{"formula": "intermetallic HfTiPdCu", "sg": "P4mm, No. 99", "xc": "PET-OMat-S (machine-learned potential)", "atomic volume [A^3/atom]": 16.3}
{"formula": "Sr3CaO4", "sg": "Pm-3m", "case": "+1% uniaxial strain along [001]", "xc": "HSE06", "atomic volume [A^3/atom]": 16.5}
{"formula": "Y3ScS6 (yttrium scandium sulfide)", "sg": "Cm, No. 8", "xc": "HSE06+D3(BJ)", "ΔH_f [eV/atom]": -2.37}
{"formula": "SnSi4C5", "sg": "R3m, No. 160", "xc": "PBEsol", "atomic volume [A^3/atom]": 11.4}
{"formula": "W2SiC", "sg": "Imm2, No. 44", "xc": "PET-MAD-S 1.6 (machine-learned potential)", "isotropic shear modulus μ (Hill approximation) [GPa]": 157.7, "E_Hill [GPa]": 396.1, "polycrystalline Poisson's ratio ν (Hill average)": 0.256, "aggregate compressional wave velocity V_P [km/s]": 6.020, "polycrystalline transverse sound velocity [km/s]": 3.447, "Debye temperature derived from elastic moduli [K]": 487.9}
{"formula": "NaTi2BiO6", "sg": "R3", "xc": "MACE-MPA-0 (machine-learned potential)", "ΔH_f [eV/atom]": -2.58}
{"formula": "platinum digermanide", "sg": "Pnnm, No. 58", "case": "on the lattice of PtSi2", "xc": "HSE06", "near-Fermi-level density of states (DOS, window half-width ≈ 0.2 eV) [states/eV per atom]": 0.272}
{"formula": "HfZrTiTe6 (hafnium zirconium titanium telluride)", "sg": "P3m1, No. 156", "xc": "r2SCAN+rVV10", "lowest Γ-point phonon frequency excluding acoustic modes (imaginary reported as negative) [cm-1]": 20.00}
{"formula": "Pb3SnSe3Te", "sg": "R3m", "xc": "MACE-MPA-0 (machine-learned potential)", "lowest Γ-point phonon frequency excluding acoustic modes (imaginary reported as negative) [cm-1]": 26.48}
{"formula": "PdSnTe2 (palladium tin telluride)", "sg": "R-3m, No. 166", "xc": "PET-OMAD-S (machine-learned potential)", "ΔH_f [eV/atom]": -0.28}
{"formula": "intermetallic HfRuIrAl", "sg": "F-43m, No. 216", "case": "+1% uniaxial strain along [111]", "xc": "QSGW", "calculated minimum direct band gap [eV]": 0.354}
{"formula": "ZrNbP", "sg": "I4/mmm", "xc": "PBEsol", "elastic stiffness constant C33 [GPa]": 350.1, "elastic stiffness constant C44 [GPa]": 85.37, "polycrystalline Poisson's ratio ν (Hill average)": 0.322}
{"formula": "LiAg3I4", "sg": "I-42m", "xc": "evGW0@r2SCAN", "calculated band gap E_g [eV]": 3.62}
{"formula": "CdZnSe2 (cadmium zinc selenide)", "sg": "Pmc21, No. 26", "xc": "MACE-MPA-0 (machine-learned potential)", "ΔH_f [eV/atom]": -0.67}
{"formula": "LaPtGe2Si", "sg": "I4mm", "xc": "r2SCAN", "near-Fermi-level density of states (DOS, window half-width ≈ 0.2 eV) [states/eV per atom]": 0.249}
{"formula": "BaSr2Ga3Sn3H3", "sg": "R3, No. 146", "case": "on the lattice of BaSr2In3Sn3H3", "xc": "r2SCAN", "remark": "doubtful: the gap is so narrow that the bands may be crossed or inverted", "calculated band gap E_g [eV]": 0.10}